[r2SCAN+rVV10] rhombohedral UHICl (space group R3m): field gradient Vzz (H) = -0.41 ×10²¹ V/m², field gradient's asymmetry (H) = 0.08, quadrupole coupling size (H) = 0.028 MHz, highest NQR line (H) = 0.022 MHz, field gradient Vzz (I) = 9.32 ×10²¹ V/m², field gradient's asymmetry (I) = 0.01
[r2SCAN+rVV10] monoclinic C2H9Ag2N2S3Sb (space group Pc): electron mass within layers = 0.80 m_e, electron density of states mass = 3.3 m_e, effective density of conduction states at 300 K = 1.5e+20 per cm³, distance to the next conduction band = 0.01 eV, hole mass = 4.3 m_e, hole mass within layers = 2.9 m_e
[r2SCAN + SOC] monoclinic BeMg2Cl6 (space group C2/c): valence spin splitting = 0.00 meV, valence spin splitting coefficient α = 0.00 eV Å, conduction spin splitting = 0.00 meV, conduction spin splitting coefficient α = 0.00 eV Å
[DFT (r2SCAN)] monoclinic ScAg5Se4 (space group C2/m): elastic constant (C44) = 17.1 GPa, elastic constant (C55) = 11.2 GPa, elastic constant (C66) = 5.3 GPa, elastic constant (C15) = -5.6 GPa, elastic constant (C25) = -2.6 GPa, elastic constant (C35) = -2.1 GPa
[DFT (r2SCAN)] tetragonal Pt6MnHf (space group P4/mmm): elastic constant (C11) = 331 GPa, elastic constant (C12) = 184 GPa, elastic constant (C13) = 191 GPa, elastic constant (C33) = 331 GPa, elastic constant (C44) = 122 GPa, elastic constant (C66) = 115 GPa
[DFT (r2SCAN)] La3Cu2Ga (space group Cmmm): energy of formation = -0.3 eV per atom
[r2SCAN+rVV10] rhombohedral Hg2NaKBr6 (space group R-3): mean Bader basin volume (K) = 21.0 Å³, mean Bader basin volume (Na) = 9.2 Å³, mean Bader basin volume (Hg) = 28.6 Å³, mean Bader basin volume (Br) = 41.5 Å³
[DFT (r2SCAN)] tetragonal GaZn3Au4Sr2 (space group P-4m2): states at the Fermi level = 0.40 per eV per atom